| crystal | symmetry | system | method | result |
|---|---|---|---|---|
| Cd4Zn4Te3S5 | Cm | - | DFT-PBEsol | heat of formation -0.53 eV/atom |
| NbTi₂SnS₈ | C2 | 2D sheet, 2-layer | r2SCAN+D3(BJ) | mean nearest-neighbour distance 2.406 angstrom; thickness between the outermost atoms 8.635 angstrom; mean interlayer spacing ⟨d⟩ 5.769 angstrom |